DFT results

formula  space group  functional  r2SCAN gap with the coupling [eV]
LiCoPdO4  Imma  r2SCAN+SOC  0.91